Computed values

According to PBEsol, a (010) slab of FeCr2Se4 [No. 12] (9.0 Å film) has a DOS near EF (about ±0.2 eV) of 0.625 states/eV per atom, an electron spin polarization in an energy window around EF of 20.88 % and a largest atomic spin magnetic moment of 2.721 μB.
According to HSE06, a (0001) slab of Sc4Pd2Al [No. 166] (22.0 Å film) has a DOS near EF (about ±0.2 eV) of 0.482 states/eV per atom.
At the WC level, a (100) film of CaScSe2 (about 8 Å thick ({110} on the underlying cubic axes)) shows a work function Φ of 2.63 eV.
At the r²SCAN level, TiWO4 [No. 12] shows an E_f of -2.54 eV/atom.
According to r²SCAN, sulfur replacing arsenic (next to 3 Al and 1 In) in In2Al4As3Sb3 [No. 1] (1 in 6) has an energy of substitution of 0.43 eV.
According to r²SCAN, Na substituting for Ru in RuO2 [P42/mnm] (1 in 8) has an energy of substitution of 0.20 eV.
According to r2SCAN+D3(BJ), a neutral germanium vacancy defect (site 2 of 2) in HfTiGe2O8 [No. 3] (24-atom cell, from the pure elements) has a formation enthalpy of 11.30 eV.
According to r²SCAN, the (001) surface of V2NiSi2 [C2/m] (15.2 Å film) has a surface energy of 2.59 J/m^2.
According to MACE-MPA-0 (machine-learned potential), a (110) slab of Nb3W4Mo [No. 99] (4.5 Å film) has a surface energy of 2.62 J/m^2.
At the PBEsol level, Au4Cu4Ge [I4/mmm] shows a DOS near EF (about ±0.4 eV) of 0.312 states/eV per atom.
At the r²SCAN level, a (100) surface slab of ScPd2Cu (about 10 Å thick ({110} on the underlying tetragonal axes), with Mn for the outermost Cu) shows a work function Φ of 4.03 eV.
According to PBEsol, the (110) surface of CoPtSi [F-43m] (5.8 Å film) has a surface energy of 2.13 J/m^2.